Calculated properties

When H interstitial near the interface of noncrystalline SiO$_2$ on noncrystalline InGaZnO$_4$ (model 2) (5.0 Å into the amorphous SiO2 from interface 2, bonded to 1 O at charge +1, bonded to 1 Si at charge -1) is calculated with r²SCAN (remark: one site in one model; shallow levels aren't counted), the only stable charge state within the gap of amorphous InGaZnO$_4$ is 1 e.